Simulation summary

crystal, symmetry, case, functional, remark, formation energy E_f [eV]
Ti₃Fe, "Cmcm, No. 63", "neutral missing Ti atom (VTi) (14-fold site), Fe-rich case, periodic cell with 24 atoms", DFT-HSE06, doubtful: it includes the strain energy of another functional's geometry, 2.95
GaAl₄As₂Sb₃, "P1, No. 1", "neutral missing Sb atom (VSb) (next to 4 Al), 40 atoms per supercell, pure elements as reference", DFT (LDA), doubtful: it includes the strain energy of another functional's geometry, 3.70
Fr₂NaFeCl₆, "Fm-3m, No. 225", "neutral O interstitial (Oᵢ), 30 atoms per supercell, pure elements as reference", DFT-PBEsol, -, 2.89
Au₁₀Zn₂Bi, "P-1, No. 2", "neutral missing Au atom (VAu) (14-fold site), 26 atoms per supercell, pure elements as reference", DFT-HSE06, doubtful: it includes the strain energy of another functional's geometry, 0.37
SrAlSiN₃, "P2₁, No. 4", "neutral missing Si atom (VSi), 48 atoms per supercell, pure elements as reference", PET-OMat-S (machine-learned potential), -, 10.28
Ru3PtGa4, R-3m, "neutral Ru vacancy (14-fold site), 32-atom cell, from the pure elements", r²SCAN+SOC, doubtful: it includes the strain energy of another functional's geometry, 0.73
RuPt₂CuAl₂, "P-4m2, No. 115", "neutral missing Al atom (VAl) (site 2 of 2), 24 atoms per supercell, pure elements as reference", DFT (LDA), doubtful: it includes the strain energy of another functional's geometry, 3.83
CaRu6P4, P-6m2, "neutral P vacancy (9-fold site), 33-atom cell, from the pure elements", DFT (LDA), doubtful: it includes the strain energy of another functional's geometry, 5.78
YTi₂Fe₉, "R-3m, No. 166", "neutral missing Fe atom (VFe) (12-fold site), 36 atoms per supercell, pure elements as reference", DFT-PBEsol, doubtful: it relaxed to a cell whose proportions differ from the given one's by over 8%, 1.38
Mg₃Sn₅O₈, "Pm, No. 6", "neutral missing Sn atom (VSn) (site 3 of 5), 32 atoms per supercell, pure elements as reference", r²SCAN+rVV10, -, 2.15
Ti₅C₃P₂, "R-3m, No. 166", "neutral H interstitial (Hᵢ), 40 atoms per supercell, pure elements as reference", DFT-HSE06, doubtful: it includes the strain energy of another functional's geometry, 0.71
In₂Ga₂S₃Se₃, "C2, No. 5", "neutral missing Se atom (VSe) (site 1 of 2), 30 atoms per supercell, pure elements as reference", DFT-PBEsol, -, 2.22
GeSe (germanium(II) selenide), "Cm, No. 8", "neutral missing Ge atom (VGe) (3-fold site), Ge-rich case, periodic cell with 30 atoms", r²SCAN+SOC, doubtful: it includes the strain energy of another functional's geometry, 0.60
Sn₄S₃Se₄Te, "R3m, No. 160", "neutral Se self-interstitial (Seᵢ), 24 atoms per supercell, pure elements as reference", PET-MAD-S 1.6 (machine-learned potential), -, 1.24
Fe₄CoGe₂, "R-3m, No. 166", "neutral missing Ge atom (VGe), 28 atoms per supercell, pure elements as reference", DFT-PBEsol, -, 1.92
GaAl₂As₃, "Pm, No. 6", "neutral missing Ga atom (VGa) (site 1 of 2), 24 atoms per supercell, pure elements as reference", optB88-vdW, doubtful: it includes the strain energy of another functional's geometry, 3.17